At the rev-vdW-DF2 level, PtCl₂(CO) adsorbed on Si-terminated PtSi(011) (axes b < a < c) shows a shortest bond from adsorbate Pt to surface Si of 2.36 Å, a shortest bond from adsorbate Cl to surface Si of 2.19 Å, a Pt-C bond length within the adsorbate of 1.82 Å, a C-O bond length within the adsorbate of 1.15 Å and a longest Pt-Cl bond length within the adsorbate of 2.48 Å.